DFT results

[GGA-PBEsol] BaFe2Ga5 (No. 71): volume per atom = 18 Å³/atom
[SevenNet-0 (machine-learned potential)] rubidium tetrafluoroaurate (RbAuF4) (No. 123): ΔHf = -1.6 eV/atom
[r²SCAN] Mg4Pd3Zn (R-3m): density of states within about 0.2 eV of the Fermi energy = 0.337 states/eV per atom, arithmetic mean of the Voigt and Reuss shear moduli = 32.64 GPa, Young's modulus (Voigt–Reuss–Hill average) = 87.46 GPa, elastic stiffness coefficient c11 = 158.2 GPa, elastic stiffness coefficient c12 = 66.16 GPa, elastic stiffness coefficient c13 = 49.17 GPa
[r²SCAN] Al4GaSiY2 (No. 38), -0.75% (001) biaxial strain: volume per atom = 19 Å³/atom
[LDA] CdPb4Te5 (No. 12) (remark: doubtful: the gap is so narrow that the bands may be inverted): directionally averaged hole effective mass (harmonic mean) = 0.155 m_e
[HSE06+D3] Mg2CdBr6 (C2/m) (remark: doubtful): directionally averaged hole effective mass (harmonic mean) = 1.001 m_e
[HSE] MnB2GeO6 (R-3), spins alternating (10-10) planes: calculated Eg = 5.1 eV
[HISS] Ca6GeO2Si (No. 123): bulk modulus = 66 GPa
[MACE-MPA-0 (machine-learned potential)] AuNi3Sn2 (No. 191), ordered P6/mmm structure with 67% unlike-atom pairs: volume per atom = 17 Å³/atom
[PET-OMat-S (machine-learned potential)] Au3Cu4Si (P4/mmm): lowest zone-center optical phonon frequency (negative if imaginary) = 34.27 cm^-1
[GGA-PBEsol] BaCaPb4 (Pnma): volume per atom = 32 Å³/atom
[LDA] Mo3NbSe7Te (No. 156), +2% (0001) biaxial strain (remark: doubtful: the average over energy may be far from the value at the Fermi level itself, and can even change the other way): density of states within about 0.4 eV of the Fermi energy = 0.254 states/eV per atom